When ordered YSc1.5Al0.5N3 (space group C2/m) is calculated with MACE-MPA-0 (machine-learned potential), the volume per atom is 12 Å³/atom. We ran revPBE+D3(BJ) on an isolated sheet of AgP2BiTe6 and found that its lowest Γ-point phonon frequency excluding acoustic modes (imaginary reported as negative) is 24.71 cm^-1. When wurtzite SiGe (space group P63mc) (-0.8% biaxial strain in the (0001) plane) is calculated with GGA-PBEsol, the energy relative to the unstrained structure is 1.830 meV per atom and the average of the two in-plane principal stresses (tension taken as positive) is -1.688 GPa. We ran GGA-PBEsol on K2NbBiO6 (space group Fm-3m) and found that its effective mass of electrons is 0.25 mₑ.